Relaxed structures from a DFT study of an O vacancy near the interface of La-doped HfO2/SiO2 on Si(001)

They can include metastable forms and reference structures, such as a clean host or a free molecule. Learned potentials proposed many of the starting structures, and made any amorphous part.

A reaction's end (H5Hf29La4O127Si122, charge +1), relaxed in HSE06:
287
Lattice="10.8885 0 0 0 10.8885 0 -0.2157 0.2866 38.3443" pbc="T T T"
Si 7.344 1.46 0.18
Si 6.387 6.542 0.329
Si 3.552 9.43 0.311
Si 9.239 3.923 0.478
Si 1.65 6.978 0.532
Si 9.934 9.992 0.549
Si 0.666 0.913 0.635
Si 4.282 4.288 0.576
Si 5.543 2.588 1.539
Si 5.311 8.283 1.532
Si 8 5.476 1.7
Si 10.875 8.178 1.697
Si 8.242 0.06 1.829
Si 10.747 2.748 1.834
Si 2.501 10.899 1.779
Si 2.78 5.49 1.913
Si 4.027 1.39 2.953
Si 9.422 6.847 3
Si 6.712 9.567 2.97
Si 6.729 4.036 3.058
Si 1.298 4.116 3.102
Si 4.086 6.964 3.136
Si 1.257 9.519 3.185
Si 9.434 1.464 3.267
Si 5.353 0.035 4.358
Si 2.69 2.745 4.393
Si 5.405 5.485 4.402
Si 10.789 5.502 4.396
Si 8.073 8.214 4.363
Si 10.814 0.042 4.507
Si 8.048 2.803 4.542
Si 2.663 8.218 4.511
Si 1.329 1.408 5.802
Si 6.671 1.393 5.795
Si 4.004 4.148 5.75
Si 9.457 4.172 5.813
Si 1.263 6.841 5.792
Si 6.765 6.841 5.769
Si 4.029 9.604 5.801
Si 9.413 9.563 5.776
Si 5.336 2.791 7.134
Si 10.825 2.789 7.126
Si 2.638 5.483 7.124
Si 5.388 8.214 7.117
Si 10.798 8.23 7.13
Si 8.069 10.93 7.124
Si 2.675 0.06 7.171
Si 8.112 5.524 7.171
Si 3.996 1.448 8.522
Si 9.436 1.421 8.463
Si 1.284 4.144 8.493
Si 6.719 4.146 8.486
Si 4.005 6.861 8.467
Si 9.462 6.895 8.516
Si 1.282 9.585 8.498
Si 6.728 9.584 8.491
Si 5.391 0.09 9.833
Si 10.824 0.103 9.831
Si 8.055 2.757 9.833
Si -0.053 5.531 9.835
Si 5.364 5.517 9.842
Si 2.649 8.209 9.842
Si 2.612 2.789 9.865
Si 8.09 8.25 9.856
Si 9.45 4.139 11.107
Si 4.024 9.616 11.143
Si 3.987 4.148 11.183
Si 1.308 6.852 11.238
Si 6.729 6.884 11.202
Si 9.446 9.655 11.166
Si 6.691 1.438 11.266
Si 1.262 1.453 11.255
Si 8.099 5.446 12.469
Si 5.375 8.297 12.523
Si 10.817 8.302 12.481
Si 2.703 10.963 12.528
Si 8.119 0.101 12.585
Si 5.254 2.796 12.609
Si 10.749 2.863 12.563
Si 2.666 5.449 12.603
Si 9.474 6.856 13.73
Si 1.305 9.653 13.847
Si 6.685 4.167 13.866
Si 4.042 6.903 13.853
Si 6.743 9.636 13.928
Si 9.41 1.528 13.967
Si 1.27 4.097 14.013
Si 3.897 1.438 14.063
Si 0.31 0.501 15.045
Si 0.221 5.887 15.101
Si 7.913 7.941 15.061
Si 2.483 8.075 15.128
Si 5.627 5.802 15.167
Si 5.603 0.327 15.27
Si 1.968 2.221 15.335
Si 7.751 2.64 15.281
O 6.787 6.893 15.632
O 1.351 6.981 15.559
O 6.685 1.47 15.745
O 8.829 8.432 16.332
H 5.026 5.228 16.398
H -0.083 10.909 16.385
O 10.442 5.495 16.534
O 3.169 8.602 16.533
O 8.195 3.468 16.627
O 5.028 10.508 16.642
O 2 2.445 17.002
Si 3.742 9.859 17.347
O 2.577 10.913 17.589
Si 8.88 8.39 17.923
Si 8.102 4.035 18.128
Si 10.472 5.712 18.107
Si 1.875 1.35 18.209
O 7.171 5.363 18.289
O 9.432 9.808 18.413
O 0.331 0.932 18.547
O 9.841 7.183 18.533
O 7.409 8.053 18.499
O 9.558 4.507 18.672
O 1.039 5.697 18.782
O 5.121 6.853 18.907
O 4.19 9.347 18.859
O 7.525 2.865 19.055
Si 6.73 6.694 19.089
Si 10.298 10.781 19.372
O 2.576 1.764 19.599
O 5.692 1.041 19.733
Si 4.204 7.91 19.681
O 3.243 4.818 19.955
Si 2.04 5.856 20.036
O 2.72 7.351 19.975
Si 6.514 2.34 20.186
O 0.36 9.717 20.205
O 9.35 0.661 20.394
O 5.549 3.619 20.552
O 7.104 6.683 20.667
Hf 4.778 10.614 20.868
O 4.988 8.491 20.995
O 2.796 10.365 21.086
Si 4.038 4.067 21.197
O 0.761 3.142 21.29
O 1.109 5.715 21.395
La 9.968 7.432 21.441
Si 1.304 9.964 21.521
Hf 2.27 1.926 21.568
O 7.346 2.119 21.576
O 9.555 4.998 21.561
O 8.51 9.194 21.568
Hf 8.336 0.31 22.038
Si 0.123 4.439 21.967
O 4.636 5.299 22.146
O 6.344 10.42 22.072
La 7.26 4.707 22.213
Hf 6.775 8.353 22.243
O 0.872 0.456 22.271
O 4.214 1.153 22.302
O 1.059 8.684 22.411
H 4.943 1.722 22.633
O 7.885 6.85 22.998
O 9.496 0.639 23.563
O 0.068 4.163 23.557
O 2.686 7.031 23.742
O 10.247 7.427 23.699
O 2.1 1.999 23.823
O 5.382 8.037 23.803
Hf 4.461 6.314 23.868
O 7.566 9.195 24.146
O 5.43 2.478 24.157
O 6.261 5.093 24.293
Hf 0.415 0.877 24.351
Hf 1.125 7.985 24.433
Hf 3.792 1.592 24.831
Hf 8.618 7.493 24.845
O 1.354 10.066 24.955
O 4.402 10.607 25.134
O 0.809 6.087 25.375
Hf 10.718 4.367 25.505
Hf 6.043 9.369 25.454
O 9.006 5.574 25.637
O 10.504 2.207 25.714
Hf 6.102 3.673 25.666
O 4.146 5.798 25.804
O 9.677 8.662 26.074
O 7.763 2.833 26.242
O 7.015 7.642 26.325
O 2.062 8.003 26.345
O 2.473 1.039 26.469
O 4.441 2.748 26.475
Hf 2.885 9.839 26.585
Hf 2.283 6 26.749
O 4.571 8.544 26.661
O 1.491 4.104 26.806
O 6.992 10.373 26.994
O 6.436 5.065 27.247
Hf 5.34 6.79 27.334
Hf 9.233 2.061 27.408
O 9.885 4.116 27.579
Hf 8.372 5.486 27.611
O 9.787 11.035 27.714
Hf 8.862 9.146 27.81
Hf 3.43 1.944 28.043
O 4.211 10.809 28.077
O 3.753 5.893 28.267
O 8.956 7.159 28.315
O 1.036 6.163 28.415
O 1.749 9.699 28.386
Hf 6.266 0.252 28.754
O -0.033 2.17 28.793
Hf 0.781 4.075 28.84
O 7.658 1.847 28.934
O 2.592 3.357 29.193
Hf 0.367 0.221 29.263
O 5.119 2.025 29.278
O 5.75 7.232 29.257
O 10.303 9.235 29.365
O 7.588 9.715 29.443
O 8.084 4.729 29.537
O 2.322 0.909 29.632
Hf 1.015 7.859 29.554
O 3.08 7.952 29.814
Hf 3.264 9.983 29.998
Hf 6.758 3.304 30.246
Hf 4.07 6.122 30.219
O 5.271 10.096 30.261
O 5.154 4.428 30.54
O -0.034 4.56 30.704
Hf 6.484 8.497 30.713
O 2.26 5.493 30.886
O 10.687 7.129 30.9
O 8.094 7.429 30.942
Hf 9.132 5.773 31.052
O 1.413 9.316 31.119
O 10.692 0.533 31.214
La 3.616 2.298 31.315
O 6.176 1.995 31.745
O 1.183 2.796 31.796
O 5.046 7.345 31.753
Si 1.347 4.539 31.882
La 9.712 8.966 31.9
O 3.329 10.836 31.886
O 7.869 4.22 31.98
Si 0.031 1.736 32.275
O 9.463 2.351 32.453
O 7.271 9.45 32.544
O 2.889 4.14 32.749
O 9.332 6.536 33.021
Hf 2.232 9.65 33.066
Si 8.482 3.359 33.228
O 0.621 5.134 33.186
Si 4.564 7.37 33.324
O 3.037 7.881 33.319
Si 6.068 1.906 33.367
O 0.525 1.214 33.737
O 4.852 2.97 33.68
O 5.801 0.381 33.822
O 4.735 5.811 33.784
O 0.234 9.634 33.837
Si 3.981 4.37 33.911
Si 6.467 9.762 33.931
O 7.392 2.505 34.047
Si 10.178 5.583 33.986
O 5.436 8.5 34.099
O 9.283 4.255 34.276
O 2.999 10.592 34.619
Si 0.002 10.957 34.801
O 9.38 0.409 35.262
O 7.338 9.788 35.301
O 3.38 4.357 35.374
O 10.594 6.181 35.404
Si 2.577 0.315 36.034
O 2.694 1.932 36.05
O 0.962 10.869 36.094
O 0.988 4.029 36.349
Si 8.214 10.735 36.292
Si 2.512 3.488 36.415
Si 0.133 5.36 36.734
O 7.242 0.923 37.058
O 3.454 10.555 37.236
H 6.789 7.34 37.423
O 9.034 9.904 37.415
O 9.704 4.921 37.527
H 0.768 1.729 37.642
O 0.985 6.407 37.579
O 3.116 3.79 37.858
O 8.018 3.074 38.211
O 5.052 5.69 38.22
O 2.407 8.428 38.273
